First-principles data

PBE+D3(BJ) run on ZrNI (R-3m), two-dimensional crystal, N = 2 layers finished: cleavage energy = 0.35 J/m²
PET-OMat-S+D3(BJ) (machine-learned potential) run on SnPtSSe3 (Pm), two-dimensional crystal, N = 4 layers finished: cleavage energy = 0.52 J/m²
PBE+D3(BJ) run on In2TeSe (Cm), two-dimensional crystal, layer count 1 finished: cleavage energy = 0.31 J/m²
PBE+D3(BJ)+U run on SnCuO2 (P4mm), two-dimensional crystal, layer count 1 (remark: doubtful) finished: cleavage energy = 0.36 J/m²
rev-vdW-DF2 run on FeGaCl6 (R3), two-dimensional crystal, layer count 1 (remark: doubtful: the cells may be in different spin or electronic states, so their differences needn't come from the stated change) finished: cleavage energy = 0.17 J/m²
MACE-MPA-0+D3(BJ) (machine-learned potential) run on 3R-MoSSe, two-dimensional crystal, N = 3 layers finished: cleavage energy = 0.58 J/m²
PET-MAD-S 1.6+D3(BJ) (machine-learned potential) run on WSSe (Cm), two-dimensional crystal, N = 2 layers finished: cleavage energy = 0.48 J/m²
PBE+D3(BJ) run on PdTa2S2Se4 (C2/m), two-dimensional crystal, N = 2 layers finished: cleavage energy = 0.54 J/m²
PBE+D3(BJ) run on Sb4S3Se3 (P2/m), two-dimensional crystal, layer count 1 finished: cleavage energy = 0.32 J/m²
PBE+D3(BJ) run on kawazulite (Bi2SeTe2), two-dimensional crystal, layer count 1 finished: cleavage energy = 0.44 J/m²
PBE+D3(BJ) run on hexagonal GaS, two-dimensional crystal, N = 4 layers finished: cleavage energy = 0.29 J/m²
rVV10 run on NiO8ICl (R3), sheet, 1 layer finished: cleavage energy = 0.25 J/m²
PBE+D3(BJ) run on Bi2Sb2SeTe5 (Pm), two-dimensional crystal, layer count 1 finished: cleavage energy = 0.45 J/m²
PBE+D3(BJ) run on HfS3 (P2_1/m), two-dimensional crystal, layer count 1 finished: cleavage energy = 0.41 J/m²
PBE+D3(BJ) run on CdCl2 (R-3m), two-dimensional crystal, N = 5 layers finished: cleavage energy = 0.20 J/m²
r2SCAN+D3(BJ)-ATM run on Pt3Se4S2 (R3), two-dimensional crystal, layer count 1 finished: cleavage energy = 0.31 J/m²
PBE+D3 run on BiSbTe3 (R3m), two-dimensional crystal, N = 3 layers finished: cleavage energy = 0.37 J/m²
LDA run on gamma-GaSe (R3m), sheet, 1 layer finished: cleavage energy = 0.15 J/m²
PET-OMat-S+D3(BJ) (machine-learned potential) run on SnSSe (C2/m), two-dimensional crystal, N = 2 layers finished: cleavage energy = 0.35 J/m²
PBE+D3(BJ) run on As2Se3 (C2/m), two-dimensional crystal, N = 2 layers finished: cleavage energy = 0.53 J/m²
rev-vdW-DF2 run on GeO (P4/nmm), two-dimensional crystal, layer count 1 finished: cleavage energy = 0.48 J/m²
PBE+D3(BJ) run on InGa5Te6 (Cm), two-dimensional crystal, N = 2 layers finished: cleavage energy = 0.32 J/m²
rev-vdW-DF2 run on NiPO3 (C2/m), two-dimensional crystal, N = 2 layers (remark: not the ground state) finished: cleavage energy = 0.37 J/m²
LDA run on PbBrI (R3m), two-dimensional crystal, N = 3 layers finished: cleavage energy = 0.14 J/m²